Na2(ClO4)F (Pnma, orthorhombic) by r2SCAN -> formation energy -1.20 eV per atom
Ba2CrUO6 (Fm-3m, cubic) by r2SCAN -> formation energy -3.23 eV per atom
MoS2 (P63/mmc) by PBE -> formation energy -0.89 eV per atom; vs experimental value: MoS2 (molybdenite, P63/mmc): formation enthalpy = -271.8 kJ/mol, or -0.939 eV/atom (298.15 K)
NiCo2FeSe4 (I-42m) by r2SCAN -> formation energy -0.27 eV per atom
Na2CuIr2S5 (R3m) by r2SCAN -> formation energy -0.65 eV per atom
YOsAl (Pnma, orthorhombic), spin-unpolarized by r2SCAN -> formation energy -0.47 eV per atom
Mn3Ir3Ge2B (P-6) by r2SCAN -> formation energy -0.39 eV per atom
LuPt (P63/mmc, hexagonal) by PBE -> formation energy -1.21 eV per atom; vs experimental value: LuPt (Pnma): formation enthalpy = -236.8 kJ/mol (298 K, high temperature calorimetry)